Ta5CuAl4 [#123] / DFT (PBEsol) / calculated band gap 0.00 eV
Nb2GaC MAX phase [P63/mmc] / revTPSS / volume per atom 14.4 Å³ per atom